* bare W(110) following hydrogen adsorption, 3.5 × 10¹⁴ cm⁻² H added, periodic surface cell, 0.85 nm² in area: r²SCAN+rVV10 (remark: from a provisional projection) mean H-W ICOHP for added H bonded to 3 W -1.68 eV, mean ICOBI per H–W bond, added H with 3 W neighbours 0.22